formula	symmetry	case	functional	displacement of S from the ideal lattice site [angstrom]
hexagonal Ru	P63/mmc	interstitial nitrogen atom paired with a substitutional sulfur atom on the ruthenium site, 96-site supercell, 4.33 Å apart, sharing 1 host neighbour, N beside 5 Ru	r2SCAN	0.52